First-principles data

[GAM] potassium sodium iodide K3Na2I5 [Immm], (010) surface, 3.4-Å-thick slab: EA = 2.0 eV
[PBEsol+D3(BJ)] potassium nitride KN3 [R-3m], (11-20) surface, 10.3-Å-thick slab: EA = 1.0 eV
[HISS] cesium strontium zinc sulfide Cs2SrZn2S4 [C2/m], (010) surface, 8.1-Å-thick slab: EA = 2.1 eV
[HISS] gallium aluminum phosphide Ga3Al2P5 [C2], (100) surface, 12.9-Å-thick slab: EA = 3.3 eV
[rev-vdW-DF2] AgHS [Aem2], nanosheet, 4-layer-thick film: EA = 3.5 eV
[DFT-r2SCAN] Cs2CaClI3(100) slab [Immm], 10.7-Å-thick slab: EA = 1.2 eV
[DFT (LDA)] NbSe2IBr [P-1], nanosheet, 4-layer-thick film: EA = 4.4 eV
[DFT-PBEsol] ThPo2Br2 [C2/m], (001) surface, 13.5 Å film: EA = 4.9 eV